Computed values

Sr2Pd4Sn3As (P-4m2), Au_Pd center (site 3 of 3), 1 in 16 by GGA-PBEsol -> electronic DOS in a window of about ±0.4 eV centered on the Fermi energy 0.483 states/eV per atom